Computed values

formula  case  method  remark  step in electrostatic potential at an applied E-field of -2 V nm⁻¹ [mV]  step in electrostatic potential at an applied E-field of -1 V nm⁻¹ [mV]  step in electrostatic potential at an applied E-field of -0.4 V nm⁻¹ [mV]  step in electrostatic potential at an applied E-field of 0 V nm⁻¹ [mV]  step in electrostatic potential at an applied E-field of 0.4 V nm⁻¹ [mV]  step in electrostatic potential at an applied E-field of 1 V nm⁻¹ [mV]
3-layer stack of BN in Ab Ca Ab stacking  sites lettered from the bottom, anions in capitals, in an applied vertical field D/ε0, positive upward, atoms held fixed, steps are vacuum above minus below, without the applied field's own drop  rev-vdW-DF2  not checked against measurements  -1257.1  -628.7  -251.5  0.0  251.5  628.4